First-principles data

Hf2MnIn (110) surface (P4/mmm, #123), 4.4 Å film by r²SCAN => γ_surf 1.72 J/m2
RuWO5 (110) surface (Pmma, #51), 6.7 Å film by HSE03+SOC (remark: doubtful: it includes the strain energy of another functional's geometry) => γ_surf 1.48 J/m2
beta-lead dioxide (110) surface (P4_2/mnm, #136), 3.5 Å film by HSE (remark: doubtful: it includes the strain energy of another functional's geometry) => γ_surf 1.17 J/m2
Rb2PbO3 (100) surface (Pnma, #62), 9.1 Å film by GGA-PBEsol => γ_surf 0.97 J/m2
lead titanate (010) surface (C2/m, #12), 7.6 Å film by SOGGA (remark: doubtful: it includes the strain energy of another functional's geometry) => γ_surf 0.54 J/m2
Ba2CoB2O6 (C2/m), (010) surface, 7.9 Å film by r²SCAN (remark: not the ground state) => γ_surf 0.97 J/m2
Sr2Ca2SbBiO (I4mm), (100) surface, 7.1 Å film by r²SCAN => γ_surf 1.00 J/m2
Ag2HgSnS3Te (010) surface (Cm, #8), 16.3 Å film by HISS (remark: doubtful: it includes the strain energy of another functional's geometry) => γ_surf 0.27 J/m2
Zr2Sn (I4/mmm), (100) surface, 9.3 Å film by GGA-PBEsol => γ_surf 1.92 J/m2
L21 TiCu2Al (110) surface, 4.2 Å film by HISS (remark: doubtful: it includes the strain energy of another functional's geometry) => γ_surf 1.90 J/m2
KInS (001) surface (Cmcm, #63), 6.0 Å film by HSE (remark: doubtful: it includes the strain energy of another functional's geometry) => γ_surf 0.20 J/m2
CoNi4Cu3 (11-20) surface (P3m1, #156), 4.9 Å film by GGA-PBEsol => γ_surf 2.45 J/m2
InGaBi2 (110) surface (I-42d, #122), 4.6 Å film by r²SCAN+rVV10 (remark: doubtful: it includes the strain energy of another functional's geometry) => γ_surf 0.40 J/m2
Sc8RuCu2 (110) surface (C2/m, #12), 4.5 Å film by GGA-PBEsol => γ_surf 1.43 J/m2
lithium gallate (110) surface (I-42d, #122), 4.7 Å film by GGA-PBEsol => γ_surf 1.31 J/m2
InGaP2 (P3m1), (11-20) surface, 8.0 Å film by r²SCAN => γ_surf 0.64 J/m2
FePt4Pd (P4/mmm), (110) surface, 3.9 Å film by vdW-DF2 (remark: doubtful: it includes the strain energy of another functional's geometry) => γ_surf 1.43 J/m2
NpFe2Si2 (100) surface (I4/mmm, #139), 7.8 Å film by GGA-PBEsol (remark: doubtful) => γ_surf 2.36 J/m2
V3C (100) surface (Pmmn, #59), 8.3 Å film by r²SCAN+D3(BJ) => γ_surf 3.16 J/m2
Cu3Si (Pm-3m), (111) surface, 10.4 Å film by HSE (remark: doubtful: it includes the strain energy of another functional's geometry) => γ_surf 1.05 J/m2
Al2BP2As (100) surface (I-4m2, #119), 5.5 Å film by HSEsol (remark: doubtful: it includes the strain energy of another functional's geometry) => γ_surf 1.08 J/m2
RuPd2NiGe2 (001) surface (P4_2/nmc, #137), 6.4 Å film by PET-OMat-S (machine-learned potential) => γ_surf 1.07 J/m2
ThCd2 (11-20) surface (P6/mmm, #191), 12.5 Å film by GGA-PBEsol => γ_surf 1.08 J/m2
InGa2Te4 (I-42m), (101) surface, 16.3 Å film by rev-vdW-DF2 (remark: doubtful: it includes the strain energy of another functional's geometry) => γ_surf 0.33 J/m2
TiAuAl (11-20) surface (P6_3/mmc, #194), 6.6 Å film by HSE12s (remark: doubtful: it includes the strain energy of another functional's geometry) => γ_surf 1.81 J/m2
Ca2AlSi (010) surface (Amm2, #38), 19.9 Å film by r²SCAN+D3(BJ)-ATM => γ_surf 1.08 J/m2
Ni2AgCuIn8 (P422), (110) surface, 9.3 Å film by r²SCAN => γ_surf 0.62 J/m2
rock-salt neptunium monotelluride (110) surface, 6.5 Å film by r²SCAN => γ_surf 0.56 J/m2
Ni2Cu3Al3 (P-62m), (10-10) surface, 5.6 Å film by EAM (force field) => γ_surf 1.43 J/m2
Hf2PtNiSi2 (11-20) surface (R3m, #160), 4.2 Å film by HSE12s (remark: doubtful: it includes the strain energy of another functional's geometry) => γ_surf 2.21 J/m2
MgGa (11-20) surface (P-6m2, #187), 6.3 Å film by HSE12 (remark: doubtful: it includes the strain energy of another functional's geometry) => γ_surf 0.68 J/m2
L21 GdPd2In (110) surface, 7.1 Å film by r²SCAN (remark: doubtful: it includes the strain energy of another functional's geometry) => γ_surf 0.99 J/m2